r2SCAN meta-GGA run on Ca₂Au₃Ga₆ (P6̄2m) finished: plasma energy ħω_p = 4.07 eV, RMS Fermi velocity = 6.30 ×10⁵ m/s, figure of merit ρ_0λ = 20.1 ×10⁻¹⁶ Ω m², minimum unscreened plasma frequency = 3.47 eV, largest principal plasma frequency = 5.07 eV, figure of merit ρλ along the optimal transport axis = 12.3 ×10⁻¹⁶ Ω m²
r2SCAN meta-GGA run on La2RhAu3Al4 (P-4m2) finished: λ_dip (reflectance) = 570 nm, reflectivity at the dip wavelength = 50 %